{"formula": "Hf4Zr2AlAs2", "sg": "Amm2", "xc": "DFT (LDA)", "remark": "doubtful: it includes the strain energy of another functional's geometry", "mixing energy relative to Zr6AlAs2 and Hf6AlAs2 in the P-62m structure [meV/atom]": 27.81}